DFT results

When triclinic Sn<sub>6</sub>H<sub>16</sub>O<sub>4</sub>P<sub>2</sub> [P-1] (+0.75% (100) biaxial strain) is calculated with r²SCAN+D3(BJ), the CBM effective mass is 0.57 mₑ. When K2InYI6 [R3] is calculated with HSE06 hybrid DFT, the CBM effective mass is 0.74 mₑ. We ran EV93 on rhombohedral InGa<sub>3</sub>Sb<sub>3</sub>As [R3m] (remark: doubtful: the gap is so narrow that the bands may be inverted) and found that its CBM effective mass is 0.02 mₑ. When Cs<sub>2</sub>NaScCl<sub>6</sub> double perovskite [Fm-3m] is calculated with rSCAN (remark: doubtful: the result may have an error that comes from the set-up or the analysis), the CBM effective mass is 2.89 mₑ. When Tl2Ag2SeS [I-4m2] is calculated with GGA-PBEsol (remark: doubtful: the gap is so narrow that the bands may be inverted), the CBM effective mass is 0.14 mₑ. When orthorhombic MgSiN<sub>2</sub> (+0.8% axial strain in the [001] direction) is calculated with TASK, the CBM effective mass is 0.38 mₑ. We ran r2SCAN meta-GGA on In2Al3N5 [C2/m] (+1% biaxial strain in the (001) plane) and found that its CBM effective mass is 0.24 mₑ. When monoclinic C<sub>2</sub>H<sub>4</sub>O<sub>2</sub>SSe [Pc] (P = 3 GPa) is calculated with rVV10, the CBM effective mass is 0.85 mₑ.